Calculated properties

With DD-RSH-CAM, we obtain for a lithium-on-silver substitution (LiAg) in BaAgTeF (P4/nmm, no. 129) (1 in 8) a computed widest gap near the Fermi level of 3.120 eV and a computed gap between filled and empty levels of 3.120 eV. With HSE06 hybrid DFT, we obtain for a zinc-on-gallium substitution (ZnGa) (site 1 of 2) in In₃Ga₂Al₃As₈ (Cm, no. 8) (1 in 6) a computed widest gap near the Fermi level of 1.113 eV and a computed gap between filled and empty levels of 0.000 eV. Calculations on AlBNP (Pmc2₁, no. 26) with mTASK yield a computed widest gap near the Fermi level of 1.539 eV and a computed gap between filled and empty levels of 1.539 eV. Calculations on Y₂ScInN₄ (Cmmm, no. 65) with SCAN+rVV10 yield a computed widest gap near the Fermi level of 1.261 eV and a computed gap between filled and empty levels of 1.261 eV.